## (001) PtCu4 surface (Immm), slab thickness = 13.2 Å
LDA results
remark: doubtful: it includes the strain energy of another functional's geometry
surface energy: 2.53 J/m2

## wurtzite cadmium sulfide (P63mc), neutral S vacancy (VS), 36-atom simulation cell, Cd-rich chemical potentials
MACE-MPA-0 (machine-learned potential) results
formation energy: 1.47 eV